rev-vdW-DF2 gives Ir_Co in CoAl(110) (Al/Co-terminated, site depth 4.1 Å) a height of Ir above the clean surface's top atoms of -4.11 Å, a displacement of Ir from the lattice site of 0.03 Å, a distance from Ir to the nearest Al of 2.51 Å, a distance from Ir to the nearest Co of 2.84 Å, a Bader charge of Ir of -3.04 e and a largest displacement of a host atom of 0.09 Å.
rev-vdW-DF2 gives one iridium atom incorporated in gamma-phase TiAl at the aluminum lattice site 5.5 Å below the (110) surface terminated by aluminum (reference cell for Miller indices: 4 atoms) a height of Ir above the clean surface's top atoms of -5.57 Å, a displacement of Ir from the lattice site of 0.02 Å, a distance from Ir to the nearest Al of 2.74 Å, a distance from Ir to the nearest Ti of 2.80 Å, a Bader charge of Ir of -2.85 e and a largest displacement of a host atom of 0.09 Å.